Simulation summary

When BaCoN<sub>3</sub> (010) (C2/m) (outermost layer BaCoN<sub>3</sub>, subsurface BaCoN<sub>3</sub>, from the bulk band edges) is calculated with HSE06, the electron affinity is 1.18 eV.
When a Nb substitutional on W in In<sub>6</sub>O<sub>12</sub>W (R-3) is calculated with HSE06, the transition level above valence band (+1/-1) is 1.19 eV and the transition level below conduction band (+1/-1) is 2.56 eV.
When a vacancy on the S sublattice in Er<sub>2</sub>HfS<sub>5</sub> (Pnma) (8d (0.1, 0.04, 0.66), at the defect's most favourable chemical potentials) is calculated with r²SCAN with HSE06 band edges (remark: further charges may be stable), the formation energy with Fermi level at valence band top (charge +2) is -1.84 eV and the formation energy with Fermi level at valence band top (charge +1) is -0.14 eV.
We ran r²SCAN with HSE06 band edges on a Nd atom occupying a Cu lattice site in CuGa₂AsS₂ (I4̄m2) (at the allowed chemical potentials that minimize its formation energy) (remark: further charges may be stable) and found that its formation energy with Fermi level at valence band top (charge +2) is 1.22 eV, its formation energy with Fermi level at valence band top (charge +1) is 2.34 eV and its formation energy with Fermi level at valence band top (charge 0) is 3.29 eV.
We ran r²SCAN+rVV10 on CuS<sub>3</sub>Ta (P2<sub>1</sub>/m) and found that its cohesive energy with spin-orbit coupling is 5.09 eV/atom.
We ran r²SCAN+rVV10 with HSE06 band edges on antisite O on the Br sublattice in NaBr·2H<sub>2</sub>O (P2<sub>1</sub>/c) (remark: further charges may be stable) and found that its transition level above valence band (+1/-1) is 1.85 eV and its transition level below conduction band (+1/-1) is 3.89 eV.
We ran HSE06 on MgNiO<sub>3</sub> (10-14) (R-3) (outermost layer O, subsurface 2 O, from the bulk band edges) and found that its electron affinity is 5.40 eV.
We ran HSE06 on a vacancy on the Cd sublattice in ordered Hg<sub>0.5</sub>Cd<sub>0.5</sub>S (Pmn2<sub>1</sub>) (remark: further charges may be stable) and found that its transition level above valence band (+4/+2) is 0.17 eV, its transition level below conduction band (+4/+2) is 1.07 eV, its transition level above valence band (+2/0) is 0.68 eV, its transition level below conduction band (+2/0) is 0.56 eV, its transition level above valence band (0/-2) is 0.90 eV and its transition level below conduction band (0/-2) is 0.34 eV.
We ran r²SCAN+rVV10 on IrSF (P3m1) and found that its layer strain when freed is -0.4 %, its layer spacing in the crystal is 4.70 Å and its shortest contact between layers is 3.07 Å.
We ran r2SCAN on Ca<sub>3</sub>MnN<sub>3</sub> (010) (Cmcm) (outermost layer Ca, subsurface 2 Ca) (remark: The ionisation energy lies outside the usual range, so it may be wrong) and found that its surface energy is 0.83 J/m².
We ran r2SCAN on a neutral vacancy on the Sr sublattice in monoclinic IrO<sub>3</sub>Sr (at (0.02, 0.33, 0.6), Wyckoff 8f, μ_Sr at the Sr-rich limit) and found that its defect formation energy is 6.48 eV.
We ran HSE06 on a defect pair of an Al substitutional on Ga and a Mg substitutional on Ga in beta-gallia (C2/m) and found that its net spin moment (charge +1) is 2 μB, its net spin moment (charge 0) is 1 μB and its net spin moment (charge -1) is 0 μB.